| compound | symmetry | case | theory | remark | result |
|---|---|---|---|---|---|
| 2H-VSe2 | P63/mmc | sheet, 1 layer | rev-vdW-DF2+SOC | - | largest single-site spin moment (m_max) 1.020 μ_B; max. abs. orbital moment on a single atom 0.006 μ_B |
| triclinic ZnCrPO₅ | P1̄, No. 2 | - | MS-B86bl | - | largest single-site spin moment (m_max) 2.783 μ_B |
| wolframite-type ScTaO4 | P2/c | Nb substituting for Sc, 1 in 4 | DFT-HSE06 | doubtful | largest single-site spin moment (m_max) 1.116 μ_B |
| Rb₃NiO₂ | - | slab model of the (100) surface, thickness: approx. 9 Å | MS-B86bl | - | largest single-site spin moment (m_max) 0.849 μ_B |
| orthorhombic MgCoCrS₄ | Imma, No. 74 | - | mTASK | - | largest single-site spin moment (m_max) 3.337 μ_B |
| triclinic MnSb₂Te₄ | P1̄, No. 2 | - | DFT-r2SCAN | not the ground state | largest single-site spin moment (m_max) 4.270 μ_B |
| monoclinic Na₃Mn₂SbO₆ | C2/m, No. 12 | - | DFT-r2SCAN | - | largest single-site spin moment (m_max) 4.380 μ_B |
| rhombohedral BiAlO₃ | R3c, No. 161 | Nb incorporated on the Bi sublattice, 1 of 8 replaced | DFT-r2SCAN | doubtful | largest single-site spin moment (m_max) 1.149 μ_B |